DFT results

Within HSE06 on r2SCAN geometries, an O atom (bonded to 2 In and 2 Zn; 3.05 Å from the defect) at an O vacancy holding one H (charge +1; as H on metal; the missing O was bonded to 2 In and 1 Ga; nearest metals Ga at 1.8 Å, In at 2.0 Å, In at 2.4 Å, Zn at 3.2 Å and Zn at 3.3 Å) in amorphous InGaZnO4 (cooled at 3 K/ps) (remark: such values missed their lab check; a learned potential made the glass) is found to have a ¹⁷O quadrupole coupling constant (C_Q) of 2.89 MHz.